Calculated properties

According to PET-OMAD-S (machine-learned potential), Ca$_{4}$PNBr$_{2}$ (P2/m) has an average volume per atom of 23.0 Å³ per atom.